Computed values

- 4H-SiC (P6₃mc), substitutional hafnium on the carbon site, site 2b, first coordination shell 4 × Si, average site–Si distance 1.88 Å: HSE E_ZPL (hole capture, initial charge +1) 1.91 eV, lattice reorganization energy λ (h⁺ capture, initial q = +1) 0.29 eV, average phonon energy ⟨ħω⟩ for hole trapping at a defect of charge +1 81 meV, Huang–Rhys factor (lower bound) for hole capture in the +1 charge state 3.6, classical NMP hole-capture barrier (initial charge state +1) 2.23 eV, vertical emission energy for radiative hole capture by the +1 state 1.62 eV
- GaAl7N8 (Cm), As on Ga's site, an ordered alloy: r²SCAN with HSE06 band edges E_ZPL (hole capture, initial charge 0) 3.09 eV, lattice reorganization energy λ (h⁺ capture, initial q = 0) 1.31 eV, average phonon energy ⟨ħω⟩ for hole trapping at a defect of charge 0 58 meV, Huang–Rhys factor (lower bound) for hole capture in the 0 charge state 22.5, classical NMP hole-capture barrier (initial charge state 0) 0.61 eV, emission FWHM at 300 K for hole capture in charge state 0 0.72 eV
- B3 AlSb, substitutional iron on the aluminum site: DD-RSH-CAM (remark: this method missed its lab check on levels) ZPL energy for electron capture by the 0 charge state 1.53 eV, relaxation energy for electron capture in charge state 0 0.11 eV, average phonon energy for electron capture in charge state 0 34 meV, lower-bound estimate of the Huang–Rhys parameter S for electron trapping in charge state 0 3.2, classical nonradiative multiphonon (NMP) barrier for electron capture in charge state 0 4.66 eV, free-to-bound emission peak (radiative electron capture, initial q = 0) 1.42 eV
- cristobalite-like GeSe2 (I-42d), P on Se's site: DD-RSH-CAM (remark: this method missed its lab check on levels) ZPL energy for electron capture by the 0 charge state 1.49 eV, relaxation energy for electron capture in charge state 0 0.31 eV, average phonon energy for electron capture in charge state 0 32 meV, lower-bound estimate of the Huang–Rhys parameter S for electron trapping in charge state 0 9.8, classical nonradiative multiphonon (NMP) barrier for electron capture in charge state 0 1.12 eV, free-to-bound emission peak (radiative electron capture, initial q = 0) 1.18 eV
- zinc-blende GaP (F-43m), Si on Ga's site: HSE (remark: not converged with the cell's size; this method missed its lab check on levels) E_ZPL (hole capture, initial charge 0) 2.09 eV, lattice reorganization energy λ (h⁺ capture, initial q = 0) 0.23 eV, average phonon energy ⟨ħω⟩ for hole trapping at a defect of charge 0 38 meV, Huang–Rhys factor (lower bound) for hole capture in the 0 charge state 6.0, classical NMP hole-capture barrier (initial charge state 0) 3.79 eV, vertical emission energy for radiative hole capture by the 0 state 1.86 eV
- ScAl7N8 (Cm), interstitial Mo, an ordered alloy: r²SCAN with HSE06 band edges (remark: a lower state may be missing; an unsure finite-size correction) E_ZPL (hole capture, initial charge +1) 2.77 eV, lattice reorganization energy λ (h⁺ capture, initial q = +1) 0.61 eV, average phonon energy ⟨ħω⟩ for hole trapping at a defect of charge +1 79 meV, Huang–Rhys factor (lower bound) for hole capture in the +1 charge state 7.7, classical NMP hole-capture barrier (initial charge state +1) 1.91 eV, emission FWHM at 300 K for hole capture in charge state +1 0.54 eV
- diamond cubic Si (Fd3̄m), substitutional potassium impurity: DD-RSH-CAM ZPL energy for electron capture by the +1 charge state 0.60 eV, relaxation energy for electron capture in charge state +1 0.14 eV, average phonon energy for electron capture in charge state +1 30 meV, classical nonradiative multiphonon (NMP) barrier for electron capture in charge state +1 0.37 eV, free-to-bound emission peak (radiative electron capture, initial q = +1) 0.46 eV, PL FWHM (300 K, electron capture, initial charge +1) 0.21 eV
- alpha-Si₃N₄, substitutional silver on the silicon site, Wyckoff 6c, CN = 4 (N), d_avg = 1.74 Å: DD-RSH-CAM E_ZPL (hole capture, initial charge -3) 4.05 eV, lattice reorganization energy λ (h⁺ capture, initial q = -3) 1.03 eV, average phonon energy ⟨ħω⟩ for hole trapping at a defect of charge -3 74 meV, classical NMP hole-capture barrier (initial charge state -3) 2.20 eV, vertical emission energy for radiative hole capture by the -3 state 3.02 eV, emission FWHM at 300 K for hole capture in charge state -3 0.69 eV
- cubic C (Fd3̄m), molybdenum interstitial: r²SCAN with HSE06 band edges (remark: a lower state may be missing; not converged with the cell's size) ZPL energy for electron capture by the +1 charge state 4.36 eV, relaxation energy for electron capture in charge state +1 0.43 eV, average phonon energy for electron capture in charge state +1 108 meV, lower-bound estimate of the Huang–Rhys parameter S for electron trapping in charge state +1 4.0, classical nonradiative multiphonon (NMP) barrier for electron capture in charge state +1 8.87 eV, PL FWHM (300 K, electron capture, initial charge +1) 0.52 eV
- 2H-MoSe₂, substitutional lanthanum on the molybdenum site: r²SCAN+rVV10 with HSE06 band edges (remark: the carriers may be the host's own; not converged with the cell's size; this method missed its lab check on levels) ZPL energy for electron capture by the 0 charge state 0.96 eV, relaxation energy for electron capture in charge state 0 0.04 eV, PL FWHM (300 K, electron capture, initial charge 0) 0.10 eV
- cubic BAs, iron interstitial: DD-RSH-CAM (remark: a lower state may be missing; this method missed its lab check on levels) E_ZPL (hole capture, initial charge 0) 1.19 eV, lattice reorganization energy λ (h⁺ capture, initial q = 0) 0.08 eV, vertical emission energy for radiative hole capture by the 0 state 1.11 eV, emission FWHM at 300 K for hole capture in charge state 0 0.15 eV
- monoclinic Al₇InN₈ (Cm), substitutional arsenic on the nitrogen site, alloy with ordered site occupancy, 2a crystallographic site with 4 adjacent aluminum atoms, 1.94 Å away on average: r²SCAN with HSE06 band edges ZPL energy for electron capture by the +1 charge state 3.27 eV, relaxation energy for electron capture in charge state +1 0.74 eV, average phonon energy for electron capture in charge state +1 62 meV, lower-bound estimate of the Huang–Rhys parameter S for electron trapping in charge state +1 11.8, classical nonradiative multiphonon (NMP) barrier for electron capture in charge state +1 2.18 eV, PL FWHM (300 K, electron capture, initial charge +1) 0.55 eV
- fluorite CaF₂, nickel interstitial: HSE (remark: a lower state may be missing; this method missed its lab check on levels) ZPL energy for electron capture by the +2 charge state 4.73 eV, relaxation energy for electron capture in charge state +2 2.12 eV, average phonon energy for electron capture in charge state +2 48 meV, lower-bound estimate of the Huang–Rhys parameter S for electron trapping in charge state +2 43.8, classical nonradiative multiphonon (NMP) barrier for electron capture in charge state +2 0.81 eV, free-to-bound emission peak (radiative electron capture, initial q = +2) 2.61 eV
- 2H-WSe₂ (P6₃/mmc), substitutional gold on the tungsten site: DD-RSH-CAM E_ZPL (hole capture, initial charge -1) 0.87 eV, lattice reorganization energy λ (h⁺ capture, initial q = -1) 0.06 eV, vertical emission energy for radiative hole capture by the -1 state 0.82 eV, emission FWHM at 300 K for hole capture in charge state -1 0.13 eV
- tetragonal perovskite TiBaO₃, substitutional germanium on the barium site: DD-RSH-CAM (remark: the perfect host is probably unstable at 0 K; a charge may not be stable) E_ZPL (hole capture, initial charge +1) 2.42 eV, lattice reorganization energy λ (h⁺ capture, initial q = +1) 1.43 eV, average phonon energy ⟨ħω⟩ for hole trapping at a defect of charge +1 53 meV, Huang–Rhys factor (lower bound) for hole capture in the +1 charge state 27.2, classical NMP hole-capture barrier (initial charge state +1) 0.17 eV, vertical emission energy for radiative hole capture by the +1 state 0.99 eV
- monoclinic ZrO₂, substitutional ruthenium on the zirconium site: DD-RSH-CAM E_ZPL (hole capture, initial charge -1) 3.25 eV, lattice reorganization energy λ (h⁺ capture, initial q = -1) 0.92 eV, average phonon energy ⟨ħω⟩ for hole trapping at a defect of charge -1 73 meV, Huang–Rhys factor (lower bound) for hole capture in the -1 charge state 12.5, classical NMP hole-capture barrier (initial charge state -1) 1.47 eV, vertical emission energy for radiative hole capture by the -1 state 2.33 eV
- zinc-blende GaAs (F4̄3m), manganese interstitial: HSE (remark: a lower state may be missing; this method missed its lab check on levels) E_ZPL (hole capture, initial charge +1) 1.15 eV
- zinc-blende AlP (F4̄3m), substitutional sodium on the aluminum site: r²SCAN with HSE06 band edges + a polaron self-interaction correction ZPL energy for electron capture by the -1 charge state 0.82 eV, relaxation energy for electron capture in charge state -1 0.35 eV, average phonon energy for electron capture in charge state -1 40 meV, lower-bound estimate of the Huang–Rhys parameter S for electron trapping in charge state -1 8.7, classical nonradiative multiphonon (NMP) barrier for electron capture in charge state -1 0.16 eV, PL FWHM (300 K, electron capture, initial charge -1) 0.35 eV
- tetragonal GeSi₃ (P4̄m2), substitutional nickel on the germanium site, atomically ordered alloy: r²SCAN with HSE06 band edges (remark: this method missed its lab check on levels) E_ZPL (hole capture, initial charge -1) 0.68 eV, lattice reorganization energy λ (h⁺ capture, initial q = -1) 0.12 eV, average phonon energy ⟨ħω⟩ for hole trapping at a defect of charge -1 31 meV, Huang–Rhys factor (lower bound) for hole capture in the -1 charge state 4.0, classical NMP hole-capture barrier (initial charge state -1) 0.62 eV, emission FWHM at 300 K for hole capture in charge state -1 0.20 eV
- bixbyite Sc₂O₃, sodium interstitial: DD-RSH-CAM (remark: a lower state may be missing; the carriers may be the host's own; this method missed its lab check on levels) E_ZPL (hole capture, initial charge 0) 6.10 eV, lattice reorganization energy λ (h⁺ capture, initial q = 0) 1.23 eV, average phonon energy ⟨ħω⟩ for hole trapping at a defect of charge 0 63 meV, Huang–Rhys factor (lower bound) for hole capture in the 0 charge state 19.7, classical NMP hole-capture barrier (initial charge state 0) 4.80 eV, vertical emission energy for radiative hole capture by the 0 state 4.86 eV
- ferroelectric LiNbO3 (R3c), interstitial W: r²SCAN with HSE06 band edges (remark: a lower state may be missing; an unsure finite-size correction; the guest may have taken a host atom's site) E_ZPL (hole capture, initial charge +5) 3.23 eV, lattice reorganization energy λ (h⁺ capture, initial q = +5) 1.10 eV, average phonon energy ⟨ħω⟩ for hole trapping at a defect of charge +5 80 meV, Huang–Rhys factor (lower bound) for hole capture in the +5 charge state 13.8, classical NMP hole-capture barrier (initial charge state +5) 1.03 eV, emission FWHM at 300 K for hole capture in charge state +5 0.73 eV
- rutile MgF₂, hydrogen interstitial: r²SCAN with HSE06 band edges E_ZPL (hole capture, initial charge -1) 6.66 eV, lattice reorganization energy λ (h⁺ capture, initial q = -1) 3.02 eV, average phonon energy ⟨ħω⟩ for hole trapping at a defect of charge -1 49 meV, Huang–Rhys factor (lower bound) for hole capture in the -1 charge state 62.0, classical NMP hole-capture barrier (initial charge state -1) 1.10 eV, emission FWHM at 300 K for hole capture in charge state -1 1.05 eV
- orthorhombic Si₂ON₂ (Cmc2₁), substitutional gadolinium on the silicon site: DD-RSH-CAM (remark: this method missed its lab check on levels) ZPL energy for electron capture by the 0 charge state 5.93 eV, relaxation energy for electron capture in charge state 0 1.49 eV, average phonon energy for electron capture in charge state 0 82 meV, classical nonradiative multiphonon (NMP) barrier for electron capture in charge state 0 3.31 eV, free-to-bound emission peak (radiative electron capture, initial q = 0) 4.44 eV, PL FWHM (300 K, electron capture, initial charge 0) 0.86 eV
- YAG (Y3Al5O12) (Ia-3d), Mg on Y's site: HSE (remark: a charge may not be stable; not checked against measurements) ZPL energy for electron capture by the 0 charge state 5.31 eV, relaxation energy for electron capture in charge state 0 1.34 eV, average phonon energy for electron capture in charge state 0 70 meV, lower-bound estimate of the Huang–Rhys parameter S for electron trapping in charge state 0 19.0, classical nonradiative multiphonon (NMP) barrier for electron capture in charge state 0 2.93 eV, free-to-bound emission peak (radiative electron capture, initial q = 0) 3.97 eV